Zr2TiO6 (Immm) by PBEsol → volume 10.3 Å³ per atom
TiMoAl4 (F222) by MACE-MPA-0 (machine-learned potential) → volume 15.8 Å³ per atom
VTaC2 (R-3m) by PBEsol → density of states within about 0.2 eV of the Fermi level 0.400 states/eV per atom, mean Fermi velocity 5.008 10⁵ m/s
PbCdSSe (R3m) by r²SCAN+D3(BJ) → electron effective mass 0.22 electron masses